First-principles data

LaLuAl2O6 [P4/mmm], at 4 GPa by PBE → lattice constant a 5.270 Å, lattice constant c 3.709 Å, density 7.479 g/cm³, mean distance to the nearest neighbour 2.010 Å, shortest distance from La to its first shell of neighbours 2.635 Å, longest distance from La to its first shell of neighbours 2.664 Å
V2Ni3P2O14 [P-1] by PBE+U → net moment 0.19 μB per atom